Within r2SCAN+rVV10, the (100) surface plane of lithium indium oxide (LiInO2) (I4_1/amd, No. 141) is found to have a surface energy of 1.06 J/m2.
Mg2Ga2Se3S2 (P-3m1, No. 164) was studied in DD-r2SCANH with spin-orbit coupling, where its calculated band gap equals 1.95 eV.
Within r2SCAN+rVV10, Ba3Si2B6O16 (P-1, No. 2) is found to have a bulk modulus of 92 GPa.
intermetallic Ac3In11 (Immm, No. 71) was studied in r2SCAN+rVV10, where its net magnetic moment equals 0.00 μB/atom.
Zn_{In} in ZnInGeAs3 (Cm, No. 8) was studied in a hydrogen-like model (on r2SCAN+rVV10's band mass) (remark: a hydrogen-like estimate), where its defect's acceptor level by HSE06, above the valence-band top equals 0.05 eV and its defect's deepest level by HSE06, from the nearer band edge equals 0.05 eV.
Within r2SCAN meta-GGA, Cd15Be8RuO24 (P1) is found to have a formation energy of -1.68 eV/atom.
Hf3AlC2 MAX phase was studied in r2SCAN meta-GGA, where its formation energy equals -0.90 eV/atom.
Within G₀W₀@r2SCAN, KS2O3 (Cc) is found to have a calculated excess of the least direct gap over the band gap by G0W0, before the exciton of 0.03 eV.